When magnesium closo-dodecaborate (MgB₁₂H₁₂) (space group Cc, no. 9) is calculated with r2SCAN+rVV10, the B 2p orbital occupancy per atom is 2.5, the B 2p-band center vs. VBM (occupied states) is -2.70 eV, the H 1s orbital occupancy per atom is 1.0 and the H 1s-band center vs. VBM (occupied states) is -2.87 eV.
When Pb8Y6OF32 (space group R-3) is calculated with DFT-r2SCAN, the O 2p orbital occupancy per atom is 5.0, the O 2p-band center vs. VBM (occupied states) is -0.15 eV, the F 2p orbital occupancy per atom is 5.6 and the F 2p-band center vs. VBM (occupied states) is -3.45 eV.
We ran DFT-r2SCAN on Zr₂Mo₄In₃C₃ (space group C2/c, no. 15) and found that its In 5p orbital occupancy per atom is 2.2, its occupied In 5p band centre relative to EF is -3.37 eV, its C 2p orbital occupancy per atom is 3.1 and its occupied C 2p band centre relative to EF is -4.87 eV.
When Zr₆PdAs₂ (space group P6̄2m, no. 189) is calculated with DFT-r2SCAN, the As 4p orbital occupancy per atom is 3.8 and the occupied As 4p band centre relative to EF is -3.82 eV.